HISS gives H interstitial in amorphous Ga-Zn-O (Ga:Zn = 5:1) (Fermi level at the conduction band minimum, against ½H2) (remark: a learned potential made the glass; not checked against measurements) a SD over samples of the formation energy at the ground-state site, q = +1 of 0.29 eV and a sample-to-sample standard deviation of the defect formation energy at the lowest-energy site (q = -1, only hydride configurations counted at q = -1) of 0.21 eV.